Calculated properties

SiCl2 adsorbed on Si-terminated hexagonal MoSi2(10-11) was studied in r²SCAN+rVV10//rev-vdW-DF2 (remark: the same calculation in rev-vdW-DF2 missed its lab check; some starts fell apart, so it may be short-lived), where its ΔE_ads (negative for stable adsorption) equals -2.75 eV and its formation energy relative to HCl(g), SiH₄(g) and H₂(g) equals -2.66 eV. Within ωB97M-V/SMD//B3LYP-D4, the oxidation of the Si–H bond in the silicon cluster model Si(SiH₃)(OH)₂–H by aqueous H₂O₂ (3 additional explicit water molecules, 1 M etchant, stepwise oxidation) (remark: this method missed its lab check; the change with temperature is unreliable) is found to have an overall free-energy barrier ΔG‡ (80 °C, largest climb from the reactants or any earlier minimum) of 134.8 kJ/mol and a log10 of the pseudo-first-order Eyring rate constant per bond in s⁻¹ at 80 °C and 1 mol/L etchant of -7.1. AlH3(N(CH3)3) adsorbed on Al/Ni-terminated NiAl(110) precovered with 3.2 CH2CHCH2 per nm² (0.94 nm² cell) was studied in r²SCAN+rVV10//rev-vdW-DF2 (remark: the same calculation in rev-vdW-DF2 missed its lab check on clean surfaces), where its ΔE_ads (negative for stable adsorption) equals -1.86 eV and its weakening of adsorption relative to the clean surface (positive if weaker) equals 0.48 eV. Within HSE06 (relaxed in HSE06), a-In-Ga-Zn-O (In:Ga:Zn = 1:4:1) containing an O_i defect (peroxide dumbbell when relaxed at charge 0, O–Ga 1.90 Å and O–Zn 2.00 Å at one end, O–Ga 2.00/2.18 Å at the other) (remark: a learned potential made the glass; not checked against measurements, and a related check on crystals missed; one site in one model) is found to have a transition level ε(0/-1) measured down from the CBM of 1.81 eV, a transition level ε(-1/-2) measured down from the CBM of 1.71 eV, a transition level ε(0/-2) measured from the VBM of 1.28 eV, a transition level ε(0/-1) measured from the VBM of 1.23 eV and a transition level ε(-1/-2) measured from the VBM of 1.33 eV. Within PW6B95-D3(BJ)//ωB97X-D3(BJ), the gas-phase reaction Al(CH3CH(CH3)O)(CH3)2 + HOSiH2OSiH2OH → Al(OSiH2OSiH2OH)(CH3CH(CH3)O)(CH3) + CH4 (second reactant: a molecular model of a pair of neighbouring silanols; surface modeled: silica) (remark: not checked against measurements; a proton relay through the neighboring OH wasn't searched, and can be far lower) is found to have an enthalpic barrier at 298 K from infinitely separated reactants along the singlet reaction path of -57.6 kJ/mol. a cluster of 5 Ni atoms on adsorbate-free tetragonal W₂N(001) isostructural with β-Mo₂N (most favorable stacked or standing-up configuration) was studied in DFT-PBEsol (remark: the surface is metastable, as it has a lower form), where its smallest Ni-Ni separation within the cluster equals 2.23 Å, its closest contact with a surface N atom equals 1.84 Å, its q_B(cluster) equals -0.66 e, its net Hirshfeld spin moment of the cluster equals 1.1 Bohr magnetons and its E_adh (vs. isolated cluster at its as-adsorbed geometry, positive if bound) equals 12.66 eV. the ring-opening step cyclo[CCCHCHCHCH]* -> CCHCHCHCHC* on the Rh(111) surface was studied in optB88-vdW//rev-vdW-DF2 (remark: not checked against measurements), where its energy of reaction with all species adsorbed separately equals -0.36 eV. O vacancy with added N near the amorphous Al₂O₃/amorphous InGaZnO₄ interface (distance from interface 2 into the amorphous Al₂O₃: 2.0 Å) was studied in DFT-HSE06 (remark: one site in one model; a lower structure may be missing; its depth differs with its charge; not checked against measurements), where its DFT reaction energy of passivation against N₂ molecules, E_F at mid-gap in amorphous InGaZnO₄ (negative values exothermic) equals 3.82 eV and its energy change on passivation from NH₃, evolving 3/2 H₂, with the Fermi level at midgap of amorphous InGaZnO₄ (exothermic < 0) equals 4.93 eV.